First-principles data

PBE run on rhombohedral GeSiC2 (11-20) surface (R3m), 4.7 Å film (remark: doubtful: it includes the strain energy of another functional's geometry) finished: surface energy σ = 1.7 J m⁻²
WC run on SiO2 (R32), (10-10) surface, 9.3 Å film (remark: doubtful: it includes the strain energy of another functional's geometry) finished: surface energy σ = 1.2 J m⁻² [expt.: SiO2 (quartz, P3121): surface energy 1.03 J/m² (single crystal, (10-10) face, fracture surface energy)]
PBE run on hexagonal TaHfN2 (11-20) surface (P-6m2), 9.1 Å film finished: surface energy σ = 2.3 J m⁻²
LDA run on monoclinic Al4GaP4As (0 1 0) surface (Cm), 3.9 Å film (remark: doubtful: it includes the strain energy of another functional's geometry) finished: surface energy σ = 0.8 J m⁻²
PW91 run on hexagonal trirubidium antimonide (0001) surface, 11.1 Å film (remark: doubtful: it includes the strain energy of another functional's geometry) finished: surface energy σ = 0.2 J m⁻²
LDA run on NiAg (R-3m), (10-10) surface, 5.4 Å film (remark: doubtful: it includes the strain energy of another functional's geometry) finished: surface energy σ = 1.9 J m⁻²
PBE run on trigonal TaSi2C2Sn (11-20) surface (P3m1), 9.3 Å film finished: surface energy σ = 1.4 J m⁻²
PBEsol run on RbKCl2 (R-3m), (11-20) surface, 11.3 Å film finished: surface energy σ = 0.3 J m⁻²